Ni4Pt5 (C2/m, No. 12) was studied in EAM (force field), where its lowest optical phonon frequency at Γ (imaginary shown as negative) equals 61.76 cm⁻¹.
Within r2SCAN+D3(BJ), C2H6N10S2 (P-1, No. 2) is found to have a lowest optical phonon frequency at Γ (imaginary shown as negative) of 94.72 cm⁻¹.
Co7Fe (Cmmm, No. 65) was studied in PET-OMat-S (machine-learned potential), where its lowest optical phonon frequency at Γ (imaginary shown as negative) equals 132.8 cm⁻¹.
Ga2Rh2YMg (P-3m1, No. 164) was studied in MACE-MPA-0 (machine-learned potential), where its lowest optical phonon frequency at Γ (imaginary shown as negative) equals 93.08 cm⁻¹.
YFeIn (C2/m) was studied in PET-OMat-S (machine-learned potential), where its lowest optical phonon frequency at Γ (imaginary shown as negative) equals 70.30 cm⁻¹.
MnPt2Ni5 (Cmmm) was studied in MACE-MPA-0 (machine-learned potential), where its lowest optical phonon frequency at Γ (imaginary shown as negative) equals 78.79 cm⁻¹.
Within PET-OMat-S (machine-learned potential), Ni5PdPtMn (P4/mmm, No. 123) is found to have a lowest optical phonon frequency at Γ (imaginary shown as negative) of 112.0 cm⁻¹.
Ga4ZnAs4S (R3m, No. 160) was studied in PET-OMAD-S (machine-learned potential), where its lowest optical phonon frequency at Γ (imaginary shown as negative) equals 40.78 cm⁻¹.
Within GGA-PBEsol, Mn4YLaSi4 (Cmmm, No. 65) is found to have a lowest optical phonon frequency at Γ (imaginary shown as negative) of 103.5 cm⁻¹.
Within MACE-MPA-0 (machine-learned potential), Ni2PdPt2Co5 (P4/mmm, No. 123) is found to have a lowest optical phonon frequency at Γ (imaginary shown as negative) of 55.88 cm⁻¹.
HgCu2GeOTe3 (Cm, No. 8) was studied in MACE-MPA-0 (machine-learned potential), where its lowest optical phonon frequency at Γ (imaginary shown as negative) equals 41.54 cm⁻¹.
Within PET-OMat-S (machine-learned potential), In2Sc6N (Fm-3m, No. 225) is found to have a lowest optical phonon frequency at Γ (imaginary shown as negative) of 103.5 cm⁻¹.